First-principles data

According to PBEsol, neutral Ir on the Ni site (site 3 of 3) in Ti₄IrNi₃Si₄ in Pm (24-atom supercell, referenced to the pure elements) has a formation energy of -0.2 eV.